Computed values

Q: What does transition-state theory on rev-vdW-DF2//r2SCAN+rVV10 (no better than guessing on published processes) give for the initial uptake of bis(tert-butylimido)bis(dimethylamido)molybdenum after the inhibitor bis(dimethylamino)dimethylsilane (100 Pa; a layer with a one-molecule gap in each cell wherever it stays) on uncovered TiN(100) compared with amorphous SiO2 having an OH density of 4.1 nm⁻² (precursor gas at 10 Pa) (remark: this method missed its lab check on sticking probabilities; first steps on ideal surfaces, not a film's selectivity; one patch of a glass that a learned potential made; the slab has a lower form; this approach missed its lab check on selectivity; uptake on SiO2 is rough; uptake on TiN(100) may be too high)?
A: The decimal log of the ratio of uptake rates on TiN(100) and on SiO2 at 150 °C is 9.0 and the decimal log of the ratio of uptake rates on TiN(100) and on SiO2 at 250 °C is 9.6.